Task: estimate the r2SCAN+U result for Zn3V2Si4O14 in C2/c.
Answer: calculated smallest direct band-gap energy E<sub>g</sub>,dir 1.55 eV